1. H-terminated Si(111) (one H per surface Si atom), reaction Si-H* + InMe3 → Si-InMe2* + CH4 (ligand exchange on a hydrogen-ended surface), simulation box cross-sectional area: 1.15 nm2: RPBE//r2SCAN+rVV10 (remark: not checked against measurements) reactant adsorption energy (negative if bound) 0.18 eV, reaction energy from separated reactants to separated products -0.85 eV, energy of the adsorbed products relative to the separated reactants, prior to desorption -0.69 eV, ΔE_des (gaseous product) -0.16 eV
2. low-cristobalite SiO2(101) with 4.9 single silanol groups per square nanometre, reaction O-SiH(NMe2)2* + H → O-SiH(NMe2)(NMeCH2)* + H2 (hydrogen abstraction by a radical; following O-H* + SiH(NMe2)3 → O-SiH(NMe2)2* + HNMe2; the grafted Si is bonded to one O of the surface), slab model with a 1.63 nm² lateral cell: ωB97M-V//r2SCAN+rVV10 (remark: not checked against measurements) adsorption energy before reaction (negative if bound) 0.11 eV, reaction energy from separated reactants to separated products -0.34 eV, energy of the separated products relative to the separated reactants, at the best site found -0.50 eV, ΔE_rxn from the separated reactants to the adsorbed products, prior to desorption -0.39 eV, energy required to desorb the gaseous product 0.04 eV
3. β-Si3N4(0001) bearing 6.0 NH2 groups and 6.0 NH groups per nm², reaction N-H* + AlCl3 → N-AlCl2* + HCl (first ligand exchange), slab model with a 1.50 nm² lateral cell: r2SCAN+rVV10 (remark: not checked against measurements) adsorption energy before reaction (negative if bound) -2.40 eV, reaction energy from separated reactants to separated products -0.62 eV, energy of the separated products relative to the separated reactants, at the best site found -0.92 eV, ΔE_rxn from the separated reactants to the adsorbed products, prior to desorption -1.05 eV, energy required to desorb the gaseous product 0.43 eV
4. clean 2×1 Si(001) with all top-layer sites occupied by germanium, reaction BH3(g) → BH2* + H* (dissociative adsorption) at the two atoms of one dimer (bare Ge and bare Ge), slab model with a 2.36 nm² lateral cell: rev-vdW-DF2//r2SCAN+rVV10 (remark: not checked against measurements) adsorption energy before reaction (negative if bound) -1.27 eV, reaction energy relative to the separated reactants -1.27 eV
5. H-terminated Ge(100)-(2×1) (one H per dimer atom), etch step (*Ge)2(*GeH)GeH + NH3(g) → (*Ge)2GeH(NH2) + *GeH2 (NH3 breaking the Ge-Ge dimer bond), simulation box with 1.28 nm² in-plane area: HSE06-D3(BJ)//r2SCAN+rVV10 (remark: not checked against measurements) reactant adsorption energy (negative if bound) -0.21 eV, reaction energy from separated reactants to product 0.34 eV, E(product) − E(separated reactants) at the best site found 0.30 eV
6. hydroxylated α-Al2O3(0001) with 15.3 bridging OH/nm², reaction O-MoF5* + H2O → O-MoF4(OH)* + HF (co-reactant's ligand exchange; following O-H* + MoF6 → O-MoF5* + HF; the grafted Mo is bonded to one O of the surface), slab model with a 1.37 nm² lateral cell: rev-vdW-DF2//r2SCAN+rVV10 (remark: not checked against measurements) adsorption energy before reaction (negative if bound) -0.66 eV, energy of the separated products relative to the separated reactants, at the best site found 0.13 eV, ΔE_rxn from the separated reactants to the adsorbed products, prior to desorption -0.62 eV